Formula; Case; Theory; Remark; Reaction energy (each species adsorbed separately) [eV]
decomposition of CH3CH2OH* to CH3CHOH* + H* over Mo(110) in the presence of coadsorbed cyclopentadienyl (Cp) at 2.3 nm⁻²; surface cell area 1.75 nm²; optB88-vdW//rev-vdW-DF2; not checked against measurements; -0.34
SiH2Cl2* → SiH2Cl* + Cl* on Ni-precovered, Si-terminated NiSi2(111) (15.6 Ni/nm²); surface cell area 1.15 nm²; optB88-vdW//rev-vdW-DF2; "not checked against measurements; an adsorbed state may be short-lived; it may split as it lands"; -0.03